DFT results

[DFT-r2SCAN] La2W19O57(011) slab [P-1, #2]: surface energy σ = 1.04 J m⁻²
[DFT-r2SCAN] Tb2PtZn(100) slab [P21/m, #11]: surface energy σ = 1.17 J m⁻²
[r²SCAN+rVV10] ZnGaSbTe(01-18) slab [R3m, #160]: surface energy σ = 0.56 J m⁻²
[DFT-r2SCAN] BaAu11Zn(001) slab [C2/m, #12]: surface energy σ = 0.80 J m⁻²
[r²SCAN+rVV10] AgCuHgSiS4(110) slab [I-4, #82]: surface energy σ = 0.63 J m⁻²
[r²SCAN+rVV10] NbV5C3 [C2/m], (10-1) surface: surface energy σ = 3.25 J m⁻²
[DFT-r2SCAN] Mg2CdZnSe4 [I-42m], (102) surface: surface energy σ = 0.47 J m⁻²
[DFT-r2SCAN] ramsdellite titania(100) slab [Pnma, #62]: surface energy σ = 0.65 J m⁻²; vs measured: TiO2 (rutile, P42/mnm): mean surface energy 2.2 J/m² (surface enthalpy)
[DFT-r2SCAN] ZrSnO3(110) slab [I4/m, #87]: surface energy σ = 0.19 J m⁻²
[r²SCAN+rVV10] HgCdS2(102) slab [I-42d, #122]: surface energy σ = 0.47 J m⁻²
[DFT-r2SCAN] NbBe4 [I4/mmm], (110) surface: surface energy σ = 2.92 J m⁻²
[r²SCAN+rVV10] Ba6Bi3O2(001) slab [I4/mmm, #139]: surface energy σ = 0.32 J m⁻²
[DFT-r2SCAN] ZnMn2Se4 [Fd-3m], (311) surface: surface energy σ = 0.47 J m⁻²
[DFT-r2SCAN] NiPdSi(21-31) slab [P-62m, #189], spin-restricted: surface energy σ = 1.84 J m⁻²
[r²SCAN+D4] Ag4Ta7NbF48 [P1], (100) surface: surface energy σ = 0.09 J m⁻²
[DFT-r2SCAN] Ho2Pd2In(201) slab [P4/mbm, #127]: surface energy σ = 1.16 J m⁻²